When Hf3TiCN3 (Pm-3m) is calculated with MACE-MPA-0 (machine-learned potential), the polycrystalline shear modulus in the Voigt-Reuss-Hill approximation is 188.8 GPa, the Young's modulus E in the Hill approximation is 467.8 GPa, the C11 is 595.6 GPa, the C12 is 149.5 GPa, the C44 is 169.0 GPa and the Voigt-Reuss-Hill Poisson ratio ν_VRH is 0.238.
When CsLuSeTe (R3m, #160) is calculated with PET-MAD-S 1.6 (machine-learned potential), the polycrystalline shear modulus in the Voigt-Reuss-Hill approximation is 20.89 GPa, the Young's modulus E in the Hill approximation is 52.32 GPa, the C11 is 62.13 GPa, the C12 is 18.95 GPa, the C13 is 21.45 GPa and the C33 is 69.78 GPa.
When pyrite-type MgSe2 is calculated with DFT (PBEsol), the polycrystalline shear modulus in the Voigt-Reuss-Hill approximation is 30.19 GPa, the Young's modulus E in the Hill approximation is 76.49 GPa, the C11 is 97.68 GPa, the C12 is 33.12 GPa and the C44 is 28.87 GPa.
When ScAu5 (P-62m) is calculated with DFT (PBEsol), the polycrystalline shear modulus in the Voigt-Reuss-Hill approximation is 38.31 GPa, the Young's modulus E in the Hill approximation is 106.1 GPa, the C11 is 219.0 GPa, the C12 is 144.5 GPa, the C13 is 109.4 GPa and the C33 is 219.7 GPa.
We ran SevenNet-l3i5 (machine-learned potential) on La3GaO (Pm-3m) and found that its polycrystalline shear modulus in the Voigt-Reuss-Hill approximation is 18.51 GPa, its Young's modulus E in the Hill approximation is 50.44 GPa, its C11 is 90.67 GPa, its C12 is 46.38 GPa, its C44 is 16.42 GPa and its Voigt-Reuss-Hill Poisson ratio ν_VRH is 0.362.
When Ca2GeI6 (R-3m, #166) is calculated with PET-OMAD-S+D3(BJ) (machine-learned potential), the polycrystalline shear modulus in the Voigt-Reuss-Hill approximation is 9.89 GPa, the Young's modulus E in the Hill approximation is 25.24 GPa, the C11 is 35.43 GPa, the C12 is 12.00 GPa, the C13 is 11.43 GPa and the C33 is 29.24 GPa.
When Cs2SnCl4IBr (I4mm, #107) is calculated with PET-OMAD-S (machine-learned potential), the polycrystalline shear modulus in the Voigt-Reuss-Hill approximation is 6.15 GPa, the Young's modulus E in the Hill approximation is 15.48 GPa, the highest Gamma-point phonon wavenumber of the calculated cell is 280.4 1/cm, the mixing energy relative to Cs2SnCl4Br2 and Cs2SnCl4I2 in the I4/mmm structure is 2.456 meV per atom, the Voigt-Reuss-Hill Poisson ratio ν_VRH is 0.259 and the longitudinal acoustic velocity (polycrystalline average) is 2.173 km s⁻¹.
We ran PET-OMAD-S (machine-learned potential) on Nb2WMo (F-43m, #216) and found that its polycrystalline shear modulus in the Voigt-Reuss-Hill approximation is 63.48 GPa, its Young's modulus E in the Hill approximation is 173.0 GPa, its C11 is 319.5 GPa, its C12 is 154.9 GPa, its C44 is 53.30 GPa and its Voigt-Reuss-Hill Poisson ratio ν_VRH is 0.362.
We ran PET-MAD-S 1.6+D3(BJ) (machine-learned potential) on CsK2InCl6 (R3, #146) and found that its polycrystalline shear modulus in the Voigt-Reuss-Hill approximation is 3.58 GPa, its Young's modulus E in the Hill approximation is 10.05 GPa, its C11 is 24.06 GPa, its C12 is 18.65 GPa, its C13 is 14.14 GPa and its C33 is 18.15 GPa.
When Al4InP4Sb (I-4, #82) is calculated with GFN1-xTB (tight binding), the polycrystalline shear modulus in the Voigt-Reuss-Hill approximation is 29.86 GPa, the Young's modulus E in the Hill approximation is 78.81 GPa, the C11 is 105.1 GPa, the C12 is 52.22 GPa, the C13 is 59.87 GPa and the C33 is 101.7 GPa.
When Al6As5Sb (C222, #21) is calculated with GFN1-xTB (tight binding), the polycrystalline shear modulus in the Voigt-Reuss-Hill approximation is 25.75 GPa, the Young's modulus E in the Hill approximation is 68.55 GPa, the Voigt-Reuss-Hill Poisson ratio ν_VRH is 0.331, the empirically estimated Vickers hardness is 3.888 GPa, the longitudinal acoustic velocity (polycrystalline average) is 4.994 km s⁻¹ and the transverse elastic wave velocity in the polycrystal is 2.509 km s⁻¹.
We ran PET-MAD-S 1.6+D3(BJ) (machine-learned potential) on In5N2P3 (R3m, #160) and found that its polycrystalline shear modulus in the Voigt-Reuss-Hill approximation is 36.25 GPa, its Young's modulus E in the Hill approximation is 95.44 GPa, its C11 is 140.7 GPa, its C12 is 58.62 GPa, its C13 is 53.20 GPa and its C33 is 171.0 GPa.
We ran PET-OMAD-S (machine-learned potential) on Hf2B3C (Imm2, #44) and found that its polycrystalline shear modulus in the Voigt-Reuss-Hill approximation is 200.1 GPa, its Young's modulus E in the Hill approximation is 471.6 GPa, its Voigt-Reuss-Hill Poisson ratio ν_VRH is 0.178, its longitudinal acoustic velocity (polycrystalline average) is 6.585 km s⁻¹, its transverse elastic wave velocity in the polycrystal is 4.121 km s⁻¹ and its Debye temperature (elastic) is 639.7 K.
When NaLiTiF6 (P312) is calculated with PET-MAD-S 1.6 (machine-learned potential), the polycrystalline shear modulus in the Voigt-Reuss-Hill approximation is 30.58 GPa, the Young's modulus E in the Hill approximation is 77.59 GPa, the highest Gamma-point phonon wavenumber of the calculated cell is 588.9 1/cm, the Voigt-Reuss-Hill Poisson ratio ν_VRH is 0.269, the longitudinal acoustic velocity (polycrystalline average) is 5.569 km s⁻¹ and the transverse elastic wave velocity in the polycrystal is 3.133 km s⁻¹.
When GeSnO4 (Cmmm, #65) is calculated with r2SCAN meta-GGA, the polycrystalline shear modulus in the Voigt-Reuss-Hill approximation is 118.9 GPa, the Young's modulus E in the Hill approximation is 304.3 GPa, the Voigt-Reuss-Hill Poisson ratio ν_VRH is 0.280, the longitudinal acoustic velocity (polycrystalline average) is 7.680 km s⁻¹ and the transverse elastic wave velocity in the polycrystal is 4.246 km s⁻¹.
Experiment gives RbCl (Fm-3m) a shear modulus of 7.69 GPa (rock salt, 300 K, Hill average of single-crystal elastic constants, resonance), a Young's modulus of 19.73 GPa (NaCl structure, polycrystal, 298 K, Voigt-Reuss-Hill average of single-crystal constants, from single-crystal elastic constants), a C11 of 36.24 GPa (cubic, single crystal, 300 K), a C12 of 6.12 GPa (cubic, single crystal, 300 K) and a C44 of 4.71 GPa (single crystal, 259 K). When rock-salt RbCl (Fm-3m) is calculated with DFT (PBEsol), the polycrystalline shear modulus in the Voigt-Reuss-Hill approximation is 8.44 GPa, the Young's modulus E in the Hill approximation is 21.67 GPa, the C11 is 39.39 GPa, the C12 is 5.39 GPa and the C44 is 5.06 GPa.